DFT results

compound	system	theory	remark	mean electronic dielectric constant
polar orthorhombic (Pca21) HfO2 with Sn on 25% of the cation sites	stress-free, one quasi-random Hf24Sn8O64 cell	DFT-LDA	not checked against measurements	5.15
monoclinic P21/c Hf0.25Zr0.75O2 with 12.5% cation-site Y doping and 3.12% of O sites vacant for charge compensation	unstressed, disorder represented by a single Zr21Hf7Y4O62 quasirandom cell	DFT (PBEsol)	not checked against measurements	5.03
ZrO2 in the tetragonal P42/nmc structure with Be replacing 3.12% of the cations, charge-balanced by vacancies on 1.56% of the O sites	coherent with the (111) plane of the polar phase at -2% biaxial strain, in its own most stable orientation, one SQS supercell (Zr31BeO63)	r2SCAN meta-GGA	not checked against measurements; the tetragonal cell is distorted, and is tetragonal only on average	4.96
HfO2 in the tetragonal P42/nmc structure with Y replacing 12.5% of the cations, charge-balanced by vacancies on 3.12% of the O sites	coherent with the (111) plane of the polar phase at 0% biaxial strain, in its own most stable orientation, one SQS supercell (Hf28Y4O62)	r2SCAN meta-GGA	not checked against measurements; the tetragonal cell is distorted, and is tetragonal only on average	4.60
tetragonal polymorph of HfO2 (P42/nmc) with 6.25% of its cation sites taken by Y and 6.25% by Ta	coherent with the (001) plane of the polar phase at -2% biaxial strain, in its own most stable orientation, one SQS supercell (Hf28Y2Ta2O64)	r2SCAN meta-GGA	not checked against measurements; the tetragonal cell is distorted, and is tetragonal only on average	4.67
Hf0.5Zr0.5O2 in the tetragonal P42/nmc structure with Y replacing 3.12% of the cations and H replacing 1.56% of the anions	unstressed, disorder represented by a single Zr16Hf15YO63H quasirandom cell	HSE06 hybrid DFT	not checked against measurements	4.59
tetragonal (P42/nmc) HfO2 with Si on 6.25% of the cation sites, with the dopants filling adjacent cation planes in turn, normal to the polar phase's c axis	stress-free, Hf30Si2O64 cell	DFT-LDA	not checked against measurements; the tetragonal cell is distorted, and is tetragonal only on average; the cell is held, and may deform if free	5.07
monoclinic P21/c ZrO2 with 6.25% cation-site Ni doping and 3.12% of O sites vacant for charge compensation	unstressed, disorder represented by a single Zr30Ni2O62 quasirandom cell	DFT (PBEsol)	not checked against measurements	5.35
Ce-doped m-Hf0.25Zr0.75O2 (P21/c), 6.25 cat% Ce	unstressed, disorder represented by a single Zr23Hf7Ce2O64 quasirandom cell	HSE06 hybrid DFT	not checked against measurements	4.51
monoclinic P21/c Hf0.75Zr0.25O2 with 12.5% cation-site La doping and 3.12% of O sites vacant for charge compensation	unstressed, disorder represented by a single Hf21Zr7La4O62 quasirandom cell	r2SCAN meta-GGA	not checked against measurements	4.55
tetragonal (P42/nmc) ZrO2 doped with 6.25 at.% Ti (cation basis)	coherent with the (111) plane of the polar phase at 0% biaxial strain, in its own most stable orientation, one SQS supercell (Zr30Ti2O64)	DFT-LDA	not checked against measurements	5.65
polar o-ZrO2 with 6.25% of the cations replaced by Sm and 1.56% of the O sites left vacant as compensation	unstressed, disorder represented by a single Zr30Sm2O63 quasirandom cell	DFT-LDA	not checked against measurements	5.43
m-ZrO2 (space group P21/c) with substitutional Al at 3.12% and Sc at 3.12% of cation sites plus charge-compensating vacancies at 1.56% of O sites	unstressed, disorder represented by a single Zr30AlScO63 quasirandom cell	HSE06 hybrid DFT	not checked against measurements	4.45
tetragonal polymorph of HfO2 (P42/nmc) with 12.5% of its cation sites taken by Ga and 12.5% by Ta	unstressed, disorder represented by a single Hf24Ga4Ta4O64 quasirandom cell	DFT (PBEsol)	not checked against measurements; the tetragonal cell is distorted, and is tetragonal only on average; the cell is held, and may deform if free	5.15
monoclinic P21/c Hf0.5Zr0.5O2 with 12.5% cation-site Sc doping and 3.12% of O sites vacant for charge compensation	unstressed, disorder represented by a single Hf14Zr14Sc4O62 quasirandom cell	r2SCAN meta-GGA	not checked against measurements	4.60
tetragonal polymorph of ZrO2 (P42/nmc) with 3.12% of its cation sites taken by Mg and 6.25% by Ta	unstressed, disorder represented by a single Zr29Ta2MgO64 quasirandom cell	r2SCAN+rVV10	not checked against measurements	5.08